First-principles data

1. MgZn<sub>3</sub>Ge<sub>2</sub>O<sub>8</sub> (No. 166): HLE16 m<sub>e</sub>* 0.33 m_0
2. NbRhPb (F-43m): WC m<sub>e</sub>* 0.20 m_0
3. CsBe<sub>4</sub>As<sub>3</sub> (No. 123): mBJ m<sub>e</sub>* 0.39 m_0
4. CsNa<sub>2</sub>InCl<sub>6</sub> (No. 146): r²SCAN m<sub>e</sub>* 0.82 m_0
5. PbCdSTe (No. 160): HISS m<sub>e</sub>* 0.19 m_0
6. SiTeS (No. 46): r2SCAN+D4 m<sub>e</sub>* 0.55 m_0
7. ScSbO4 (C2/m): PBEsol m<sub>e</sub>* 0.78 m_0
8. TlTeO<sub>3</sub>F (No. 11): r²SCAN m<sub>e</sub>* 0.65 m_0